Computed values

Crystal & Case & Functional & Remark & Result \\
\hline
2H-MoS2 & substitutional titanium impurity at the molybdenum site, optimal growth conditions for doping, Ti at -3.15 eV and Mo at -1.56 eV on a chemical-potential scale where the pure elements are 0 & r²SCAN+rVV10 with HSE06 band edges & not converged with the cell's size; not checked against measurements & formation energy in the 0 charge state with the Fermi level at the valence band maximum 1.03 eV \\
bare Ru(0001) & ordered monolayer of the carboxylic acid C9H18O2 (R-COOH → RCOO* + ½ H2, R = octyl), 5.29 molecules per nm², 1 per cell & BEEF-vdW on rev-vdW-DF2 geometries & this kind of calculation missed its lab check; such changes were mostly too negative & ΔΦ -1.64 eV \\